Q: What does r2SCAN meta-GGA give for Se substituting for O in monoclinic zirconium oxide (O site with Zr coordination number 4 and average bond distance 2.21 Å, supercell moment 0 μB for charge +6, 1 μB for charge +5, metastable atomic arrangement for charge +6) (remark: it has rearranged away from the named sites; one charge is never the lowest (negative U); an unsure charge correction; from an extrapolated curve; such values missed their lab check)?
A: The ΔE$_{rel}$ at q = +6, initial geometry q = +5 is 1.66 eV.

Task: estimate the rev-vdW-DF2 result for AlFI$_{2}$(ads) → AlI$_{2}$(ads) + F(ads) on Al-terminated Ni$_{2}$Al$_{3}$(10$\bar{1}$1) (remark: this method puts whole depositions too far uphill).
Answer: reaction energy at infinite separation of the adsorbed species 0.22 eV

Task: estimate the HSE06 hybrid DFT result for F substituting for O next to La substituting for Hf in monoclinic hafnium dioxide (space group P2$_{1}$/c, monoclinic) (most favourable atomic arrangement for each defect charge) (remark: not checked against measurements).
Answer: minimum principal component of the elastic dipole tensor for q = 0 (positive = expansive) 15.4 eV, middle principal value of the elastic dipole tensor P$_{ij}$ at q = 0 (positive = expands the crystal) 21.3 eV and largest eigenvalue of the defect force-dipole tensor at charge 0 (positive when the defect expands the lattice) 23.3 eV

Q: What does DFT (PBEsol) give for Hf$_{i}$ migration in cubic calcium difluoride (path: the lowest for long-range travel, charge +2) (remark: a rival form or path lies close; the supercell may bias an open shell's anisotropy; not checked against measurements)?
A: The lowest principal component of the activation elastic dipole tensor, transition state minus the orientation average of the ground state (positive if the crystal expands) is -0.6 eV, the ΔP$_{2}$ (ΔP$_{1}$ ≤ ΔP$_{2}$ ≤ ΔP$_{3}$), principal values of the saddle-point elastic dipole minus the orientation-averaged ground-state dipole, positive = expansive is 8.2 eV and the highest principal value of the activation elastic dipole tensor (saddle point minus orientation-averaged ground state, positive for expansion) is 12.0 eV.